First-principles data

Q: What does DFT-r2SCAN give for an N dangling bond (backed by two Si) near the interface of Si3N4 on the polar faces of GaN (2.5 Å into the amorphous Si3N4 from interface 2, the N face, (000-1), of GaN against Si3N4) (remark: one site in one model; shallow levels aren't counted)?
A: The equilibrium trap charge state with the Fermi level at Ev of GaN is 1 e and the stable charge state for the Fermi level at the GaN conduction band minimum is -1 e.